DFT results

r²SCAN predicts that an O atom (bonded to 2 Ga and 1 Zn at 1.81 to 1.97 Å) in a-InGaZnO4 cooled at a rate of 270 × 10¹² K/s (defect-free, quenched sample 4) (remark: such values missed their lab check; a learned potential made the glass) has a quadrupole coupling C_Q of ¹⁷O of 5.61 MHz and a field-gradient asymmetry η of 0.58. r2SCAN+rVV10//rev-vdW-DF2 predicts that SiFCH3(ads) → CH3(ads) + SiF(ads) on RhSi(011) with Si termination, MnP structure type, axes b < a < c (remark: not checked against measurements) has a reaction energy (each species adsorbed separately) of 0.17 eV. r2SCAN molecular dynamics gives one impact of a neutral 25 eV Ne atom on pristine monoclinic HfO2(-111) (incident along the normal, aimed at a point 0.1 Å from the highest Hf atom, on a line that passes 1.69 Å from O at the top and 0.10 Å from Hf 0.9 Å below the top, slab at 0 K, depths below the host's highest atom, negative above it) (remark: one trajectory, not a mean) a kinetic energy of the projectile (at 27.3 fs) of 15.77 eV, a kinetic energy of the projectile (at 32.5 fs) of 16.24 eV and a kinetic energy of the projectile (at 37.7 fs) of 16.27 eV. optB88-vdW//rev-vdW-DF2 gives the reaction Sc(cyclo[CCHCHCHCH])* → Sc* + cyclo[CCHCHCHCH]* on Al/Sc-terminated Al3Sc(111) precovered with 10.3 N per nm² (1.16 nm² cell) (remark: the same calculation in rev-vdW-DF2 missed its lab check on clean surfaces' barriers; the barrier may be far too high, as the path may not begin at the reactant's lowest pose; the saddle has no imaginary mode on a rigid slab; the surface itself rearranges; the layer rearranges into a higher form than its reference, and a lower one may exist; may include a further rebuilding of the surface) an energy of the transition state less that on the clean surface, both relative to the gas of -2.25 eV. r²SCAN predicts that an O atom (neighbours Zn at 1.89 Å (which has 4 O), Zn at 2.00 Å (4 O), In at 2.11 Å (4 O), In at 2.35 Å (6 O); 3.77 Å from the defect) at an O vacancy holding one H (charge 0; as H on metal; the missing O was bonded to 2 In and 1 Zn; nearest metals In at 1.8 Å, Zn at 2.0 Å, In at 2.2 Å, In at 3.5 Å and Ga at 3.5 Å) in amorphous In-Ga-Zn-O (In:Ga:Zn = 4:2:3) (remark: not checked against measurements; a learned potential made the glass; it may ionize in a larger cell; this form is never the stable one in HSE06) has an isotropic ¹⁷O hyperfine coupling of -60.8 MHz, a principal ¹⁷O hyperfine value (smallest in size) of -49.5 MHz, a principal ¹⁷O hyperfine value (middle in size) of -49.7 MHz and a principal ¹⁷O hyperfine value (largest in size) of -83.4 MHz. r2SCAN+rVV10 with HSE06 band edges gives C substituting for Se in 2H-MoSe2 (P63/mmc, no. 194) (in the growth that favours it most, with chemical potentials relative to the elements of 0 eV for C and -0.95 eV for Se) (remark: not checked against measurements) a formation energy with Fermi level at valence band top (charge 0) of 2.42 eV, a formation energy with Fermi level at valence band top (charge -1) of 3.24 eV and a formation energy with Fermi level in mid gap of 2.42 eV. PBEsol ΔSCF on r2SCAN+rVV10 geometries gives a C atom (bonded to 2 H, C and Al; one of 3 alike) of intact adsorbed AlEt3 on alpha-quartz SiO2(0001) bearing 9.7 geminal silanol groups per square nanometer (coverage 0.70 per nm²) (remark: not checked against measurements) a core-level C 1s binding-energy shift (relative to C bonded to 2 H, C and Al in gaseous AlEt3) of -1.01 eV. RPBE ΔSCF on r2SCAN+rVV10 geometries gives a surface Ti atom (bonded to 7 Si, and to O of the adsorbate; 0.1 Å above the adsorbate-free surface's top heavy atom) beside intact adsorbed AlMe2(OiPr) on bare C54-TiSi2(001) (coverage 0.64 per nm²) (remark: its lab check passed, but had no case like this; the thin slab distorts; the surface is metastable, as it has a lower form; a bond of the surface opens) a core-level Ti 2p3/2 binding-energy shift (relative to the substrate's own line) of 0.75 eV. HISS predicts that an O vacancy near the interface of orthorhombic Hf0.5Zr0.5O2(100) on amorphous SiO2 (1.8 Å into the orthorhombic Hf0.5Zr0.5O2 from interface 1, total charge 0, reaction: the O vacancy + H2 → 2 H on its cations) (remark: one path at one site in one model; an end point may not be fully relaxed; more than one step, with one saddle converged; not checked against measurements) has an energy of the transition state relative to the neutral site alone and H2 in the gas of 0.66 eV. r²SCAN predicts that hydrogen trapped by the carbon vacancy in Ti2AlC (P63/mmc, no. 194) (H next to 6 Ti) has a Bader charge of H of -0.80 e and a Bader volume of H of 7.0 Å³. HSE predicts that a Si dangling bond (backed by three Si) near the interface of SiO2 on Si(001) under 1.5% biaxial tension (0.9 Å into the Si from interface 2) (remark: one site in one model) has a net spin moment (charge state -1) of 0.00 μB, a length of the Si atom's shortest bond, to Si (charge state -1) of 2.399 Å and an intrinsic atomic orbital (IAO) charge of the Si atom (charge state -1) of -0.29 e. RPBE + a Boltzmann size-effect model predicts that AlB2-type MgB2 (P6/mmm) (averaged over orientations, single crystal with fully diffuse surfaces) (remark: not checked against measurements; its bulk resistivity comes from a calculation that missed its lab check) has a thin-film resistivity at 295 K (5 nm thick) of 15.7 μΩ cm, a thin-film resistivity at 295 K (10 nm thick) of 11.4 μΩ cm, a thin-film resistivity at 295 K (20 nm thick) of 9.04 μΩ cm and a thin-film resistivity at 295 K (50 nm thick) of 7.49 μΩ cm.